DFT results

transition state of the gas-phase ligand exchange Rh(acac)(cod) + SiCl4 → Rh(cod)Cl + SiCl3OC(CH3)(CHC(CH3)(O)), singlet path, step 2 of 2; acac: acetylacetonate, cod: 1,5-cyclooctadiene
functional: ωB97X-D3(BJ)
Rh-O distance (bond that the reaction breaks): 2.14 Å
Rh-O Mayer bond order (bond that the reaction breaks): 0.23
Si-Cl distance (bond that the reaction breaks): 2.76 Å
Si-Cl Mayer bond order (bond that the reaction breaks): 0.33
Rh-Cl distance (bond that the reaction forms): 2.37 Å
Rh-Cl Mayer bond order (bond that the reaction forms): 0.63

gas-phase oxygen transfer Rh(C2H4)2(acac) + N2O → RhO(C2H4)2(acac) + N2, acac: acetylacetonate
functional: ωB97X-D3(BJ)
Rh-O distance (new bond in the first product): 1.72 Å
Rh-O Mayer bond order (new bond in the first product): 1.67
Hirshfeld charge on the Rh in the first product: 0.54 e